Formula  Symmetry  System  Method  Remark  Result
V_In with 2 added H near the a-HfO2/a-In2O3 interface  -  3.0 Å from interface 1 on the amorphous In2O3 side  HISS  one site in one model; a metastable level in HSE06; includes a wider rearrangement of the stack; the same calculation in HSE06 missed its lab check  transition level above valence band of amorphous In2O3 (0/-1) 1.39 eV
Al2O3/Al0.25Ga0.75N(0001) with Ga_Al near the interface  -  4.8 Å into the amorphous Al2O3 from interface 2, the N face, (000-1), of Al0.25Ga0.75N against Al2O3, at a site bonded to 5 O, Fermi level at the VBM of Al0.25Ga0.75N, against α-Ga and fcc Al  HISS  one site in one model; a hybrid's energy for a metal is a doubtful reference; not checked against measurements  formation energy (charge 0) 3.31 eV
gas-phase protolysis MnCp2 + HCOOH → Mn(HCOO)Cp + CpH  -  -  ωB97X-D3(BJ)  -  Mn-O distance (new bond in the first product) 2.14 Å; Mn-O Mayer bond order (new bond in the first product) 0.89; Hirshfeld charge on the Mn in the first product 0.47 e; H-C distance (new bond in the second product) 1.11 Å; H-C Mayer bond order (new bond in the second product) 0.92
clean 4H-SiC(11-20) after uptake of 11.2 HCl/nm²  -  1.07 nm² supercell  r²SCAN+rVV10  a rebuilt layer, which a real surface needn't reach; from a provisional projection  mean ICOHP of the intact back bonds to Si before the modification (lifted surface C bonded to 2 H of the added atoms) -9.20 eV; mean ICOHP of the intact back bonds to Si after the modification (lifted surface C bonded to 2 H of the added atoms) -7.13 eV
non-crystalline In–Ga–Zn oxide with [In]:[Ga]:[Zn] = 1:2:1  -  Ga atom (bonded to 4 O at 1.83 to 1.84 Å), defect-free, melt-quenched sample 8  HSE06 on r²SCAN geometries  such values missed their lab check; a learned potential made the glass; the sign means little, as η is near 1  quadrupole coupling C_Q of ⁷¹Ga 3.5 MHz
a-InZnO (In:Zn = 1:2)  -  O atom (bonded to 1 In and 3 Zn at 1.93 to 2.21 Å), defect-free, melt-quenched sample 5  r²SCAN  such values missed their lab check; a learned potential made the glass; the sign means little, as η is near 1  quadrupole coupling C_Q of ¹⁷O 2.08 MHz; field-gradient asymmetry η 0.99
ordered Hf0.5Zr0.5O2  Pc, No. 7  oxygen-site carbon adjacent to hafnium-site titanium, polar orthorhombic phase, Hf and Zr in alternate (001) planes, charge -1, spin 1/2, on the O site with 2 Hf and 1 Zr at a mean 2.11 Å, about C1 symmetry, nucleus: Ti with 1 C at 1.90 Å and 6 O at 2.06 to 2.42 Å, part of the defect, 1.9 Å from the atom with the most spin  HSE  transition-metal guests' couplings missed their lab check; this charge is never the stable one; the orbital term is left out, and may be large  axial ⁴⁷Ti hyperfine coupling b (A∥ = a + 2b) 2.20 MHz
non-crystalline In–Ga–Zn oxide with [In]:[Ga]:[Zn] = 3:1:1  -  Ga atom (bonded to 4 O; 2.87 Å from the defect) at interstitial H (charge -1; as H on metal; nearest metals In at 1.9 Å, In at 2.0 Å, Zn at 2.7 Å, Ga at 2.9 Å and In at 3.4 Å)  LAK on r²SCAN geometries  such values missed their lab check; a learned potential made the glass; usually not the lowest form at this charge  quadrupole coupling C_Q of ⁷¹Ga -19.6 MHz
reaction Si3H8* → SiH3SiH2SiH2* + H* on Si-terminated PtSi(011) (axes b < a < c) precovered with 4.4 PF3 per nm²  -  supercell area of 1.58 nm²  harmonic transition-state theory on r²SCAN+rVV10//rev-vdW-DF2  the same calculation in rev-vdW-DF2 missed its lab check on clean surfaces' barriers; the layer has a lower arrangement that the search missed; the search may have missed a lower arrangement of the layer; the saddle is mainly another motion than the bond's breaking  log10 of the forward rate constant in s⁻¹ (200 °C) 7.5; log10 of the forward rate constant in s⁻¹ (300 °C) 8.0; log10 of the forward rate constant in s⁻¹ (400 °C) 8.4; log10 of the reaction probability per collision from the gas (300 °C, if the layer doesn't block it) -4.7
gaseous TaOI2  -  name: diiodooxotantalum  binary-encounter-Bethe (BEB) theory on G0W0 levels//ωB97X-D3(BJ)  not checked against measurements  total electron-impact ionization cross section at 10 eV 0.112 Å²; total electron-impact ionization cross section at 12 eV 1.33 Å²; total electron-impact ionization cross section at 15 eV 4.42 Å²; total electron-impact ionization cross section at 20 eV 8.63 Å²; total electron-impact ionization cross section at 30 eV 13.5 Å²; total electron-impact ionization cross section at 50 eV 16.4 Å²
SiH2Cl2* → SiHCl2* + H* over RuSi(110) in the CsCl structure type, Ru/Si-terminated, carrying 6.2 CO/nm²  -  supercell area of 0.97 nm²  RPBE//rev-vdW-DF2  not checked against measurements  reaction energy (each species adsorbed separately) -0.26 eV
a-InZnO (In:Zn = 5:1)  -  O atom (neighbours In at 2.14 Å (which has 5 O), In at 2.18 Å (6 O), In at 2.18 Å (6 O), In at 2.37 Å (6 O); 3.35 Å from the defect) at an O vacancy (charge +2; the missing O was bonded to 2 In and 1 Zn; nearest metals Zn at 2.1 Å, In at 2.5 Å, In at 2.5 Å, Zn at 2.6 Å and In at 3.4 Å)  LAK on r²SCAN geometries  such values missed their lab check; a learned potential made the glass  quadrupole coupling C_Q of ¹⁷O -1.40 MHz; field-gradient asymmetry η 0.23
wurtzite ZnO with Cd on 25% of the cation sites  -  (0001) film at 0% biaxial strain, one quasi-random Zn36Cd12O48 cell, single domain  GGA-PBEsol  not checked against measurements; the gap is narrow, which makes responses unsure  elastic constant C11 180 GPa; elastic constant C12 116 GPa; elastic constant C13 105 GPa; elastic constant C33 182 GPa; elastic constant C44 30 GPa
SiI2OCH(CH3)2 on Si/Ti-terminated Ti5Si3(0001)  -  -  rev-vdW-DF2  the program warned about an electronic state; some starts fell apart, so it may be short-lived  Si-I bond length within the adsorbate 2.57 Å
diamond-cubic Ge  Fd-3m  vacancy of Ge next to interstitial H, at the measured lattice, charge 0, spin 1/2, about Cs symmetry, nucleus: Ge with 4 Ge at 2.45 Å, 4.14 Å from the atom with the most spin  r²SCAN on HSE06 geometries  probably depends on the cell's size; sensitive to the k-mesh  net spin on the atom (in its Voronoi cell) 0.032 electrons
supported Mo_2 cluster on bare m-WO3(001)  -  putative global minimum, unreacted with the surface  rev-vdW-DF2  the same calculation in r2SCAN+rVV10 missed its lab check; may include a change of the surface itself  energy per atom relative to the bulk metal 1.78 eV; binding energy per atom against free atoms (positive if bound) 4.98 eV
a-GaZnO (Ga:Zn = 1:1)  -  O atom (bonded to 3 Ga; 3.91 Å from the defect) at an O vacancy (charge +2; the missing O was bonded to 1 Ga and 3 Zn; nearest metals Ga at 2.2 Å, Zn at 2.7 Å, Zn at 2.8 Å, Zn at 2.8 Å and Zn at 3.1 Å)  LAK on r²SCAN geometries  such values missed their lab check; a learned potential made the glass; includes a lasting rearrangement of the glass  quadrupole coupling C_Q of ¹⁷O 4.96 MHz
cleavage of the Ge–O bond by aqueous HF2⁻ in the Ge(OH)3-OGe(OH)3 cluster model of GeO2  -  etchant at 1 mol/L, no additional explicit waters, associative path  LC-ωPBE-D3(BJ)/SMD//B3LYP-D4  this method missed its lab check; the vibrations don't confirm a saddle; with so few waters the separated reactants lie too high, so the etchant seems too reactive  Gibbs energy of the second transition state relative to the separated reactants (Ge-O breaks and H transfer, 25 °C) 22.6 kJ/mol
InP  F-43m, No. 216  Cu-on-In substitution at the P-core perfect 60° dislocation, Burgers vector 1/2⟨110⟩, line along ⟨110⟩, glide plane (111), core structure: glide set, with a 5/7 ring and a single period, one defect per 16.7 Å of line  HSE06 on r²SCAN geometries  not checked against measurements; includes the potential of a charged line, which depends on the cell  transition level above the bulk valence band (+2/0, at the core) 1.09 eV
surface-bound CN on the (100) facet of rhodium  -  supercell area of 1.16 nm²  rev-vdW-DF2  -  work function (6.9 per nm²) 6.51 eV; mean Bader charge per adsorbate (6.9 per nm²) -0.57 e; work function (8.6 per nm²) 7.61 eV; mean Bader charge per adsorbate (8.6 per nm²) -0.45 e; work function (10.3 per nm²) 8.02 eV; mean Bader charge per adsorbate (10.3 per nm²) -0.43 e
gaseous BMe2(NH2)  -  name: aminodimethylborane  G0W0@ωB97X-D3(BJ)//ωB97X-D3(BJ)  -  binding energy of occupied level 1 (counted from the highest, with levels of like energy grouped) 10.7 eV; binding energy of occupied level 2 (counted from the highest, with levels of like energy grouped) 11.1 eV; binding energy of occupied level 3 (counted from the highest, with levels of like energy grouped) 12.5 eV; binding energy of occupied level 4 (counted from the highest, with levels of like energy grouped) 13.5 eV; binding energy of occupied level 5 (counted from the highest, with levels of like energy grouped) 14.3 eV; binding energy of occupied level 6 (counted from the highest, with levels of like energy grouped) 14.6 eV
reaction AlH3(N(CH3)3)* → AlH2(N(CH3)3)* + H* on Al-terminated RuAl(100) precovered with 2.5 Me-amd per nm²  -  1.61 nm² cell, Me-amd: N,N'-dimethylacetamidinate  harmonic transition-state theory on r²SCAN+rVV10//rev-vdW-DF2  the same calculation in rev-vdW-DF2 missed its lab check on clean surfaces' barriers; may be too fast, as any rise to the separated fragments isn't counted  log10 of the forward rate constant in s⁻¹ (200 °C) 4.1; log10 of the forward rate constant in s⁻¹ (300 °C) 5.6; log10 of the forward rate constant in s⁻¹ (400 °C) 6.8
breaking of the In-P bond in a cluster model of InP, In(OH)2(H2O)-PH2, on reaction with HBr in the aqueous phase  -  3 additional explicit water molecules, 1 M preassociated etchant, incoming ligand binds to the metal first  DLPNO-CCSD(T)/CBS//B3LYP-D4 plus ωB97M-V/SMD solvation  this method missed its lab check; the change with temperature is unreliable; the metal has fewer neighbors than in many solids, so may react far more easily than its film; the metal may hold too few waters; ωB97M-V's barriers on metals are below measured ones  log10 of the Eyring rate per bond in s⁻¹ (80 °C, 1 mol/L of preassociated etchant) -1.2
α-cristobalite SiO2(101) slab bearing 4.9 single silanols (≡Si-OH) per square nanometer of surface  -  gain peak (mostly the C-C stretch of CH3 bonded to C; the lower in wavenumber of 2 such) in the infrared difference spectrum (after less before, reacting groups only, field normal to the surface, 20 cm-1 line width) of the step O-H* + Hf(NEtMe)4 → O-Hf(NEtMe)3* + HNEtMe, 1.6 nm² surface cell  r²SCAN+rVV10  such values missed their lab check in r2SCAN+rVV10; the product may have lower forms  harmonic wavenumber 1039 cm-1
gas-phase dissociative ionization e⁻ + CrCp(NH2) → Cr(NH2) + Cp⁺ + 2 e⁻  -  -  PBE0-D3(BJ)//ωB97X-D3(BJ)  not checked against measurements  thermochemical threshold energy at 0 K 11.65 eV
Si3Ge in the P-4m2 structure with 2.08% substitution of Si by S (7.5×10²⁰ cm⁻³)  -  ordered alloy, periodic neutral dopants, site beside 2 Si and 2 Ge, undoped r2SCAN lattice, site symmetry mm2, no SOC  TASK on r²SCAN geometries  not checked against measurements; another form is close in energy, and other methods may prefer it; its carriers are neither clearly free nor bound  shift of the valence band edge on doping (aligned at the host's cores) -0.117 eV; spectral weight kept by the valence band edge 94 %; share of the valence band edge on S 2.1 %; shift of the conduction band edge on doping (aligned at the host's cores) -0.093 eV; spectral weight kept by the conduction band edge 92 %; share of the conduction band edge on S 3.4 %
zinc-blende GaSb  F-43m  Ga on Sb's site, in its lowest form at each charge  r²SCAN  not checked against measurements  lowest principal value of the elastic dipole (positive if it expands the crystal) (charge -1, Fermi level at the valence band top) -7.4 eV; middle principal value of the elastic dipole (positive if it expands the crystal) (charge -1, Fermi level at the valence band top) -1.4 eV; highest principal value of the elastic dipole (positive if it expands the crystal) (charge -1, Fermi level at the valence band top) -1.4 eV
substitutional Sc at the Si site 0.4 Å below the surface of Sc-terminated ScSi(010)  -  b > a > c  rev-vdW-DF2  this method missed its lab check on pure metals; run without spin, though it may be magnetic; reference state: run without spin, though it may be magnetic  segregation energy (from the like site 5.4 Å deep, negative if this site is favored) -0.62 eV
amorphous In-Ga-Zn oxide (In:Ga:Zn = 2:1:2)  -  random atom, defect-free  HSE06 ΔSCF on r²SCAN geometries  not checked against measurements; a learned potential made the glass  core-level Zn 2p binding-energy shift (relative to its element's mean in the defect-free film, mean over 14 sites) 0.01 eV; core-level Zn 2p binding-energy shift (relative to its element's mean in the defect-free film, lowest of 14 sites) -0.36 eV; core-level Zn 2p binding-energy shift (relative to its element's mean in the defect-free film, highest of 14 sites) 0.40 eV; scatter (1σ) of the core-level Zn 2p binding-energy shift (over 14 sites) 0.21 eV; core-level Zn 2p binding-energy shift (relative to its element's mean in the defect-free film, mean over the 9 sites where it's bonded to 4 O) 0.05 eV; core-level Zn 2p binding-energy shift (relative to its element's mean in the defect-free film, mean over the 5 sites where it's bonded to 5 O) -0.06 eV
wurtzite BeO  P6_3mc, No. 186  beryllium-site lithium, total magnetic moment 1 μB for q = 0 and 0 μB for q = -1  HSE  from an extrapolated curve; such barriers missed their lab check, and real ones can be far lower  classical capture barrier from the configuration-coordinate curves (hole capture at charge -1) 0.00 eV; Marcus capture barrier (hole capture at charge -1) 0.02 eV
Mg_Ga substituent at a Ga dangling-bond site with three N back-bonds near the SiO2/polar-Al0.25Ga0.75N interfaces  -  in Al0.25Ga0.75N, 0.6 Å from the metal-polar Al0.25Ga0.75N(0001)/SiO2 interface (no. 1)  r²SCAN  one site in one model; one charge is only metastable; includes a wider rearrangement of the stack; the same calculation in HSE06 missed its lab check  transition level above valence band of Al0.25Ga0.75N (+1/0) -0.45 eV
gas-phase reaction Ru(C2H5)Cp(CO)2 + SiCl(OSiH3)3 → Ru(C2H5)Cl(CO)2 + Si(OSiH3)3(cyclo[CHCHCHCHCH])  -  second reactant: a molecular model of a chloride; surface modeled: silica  r²SCAN-D4//ωB97X-D3(BJ)  not checked against measurements  reaction enthalpy at 298 K 157.3 kJ/mol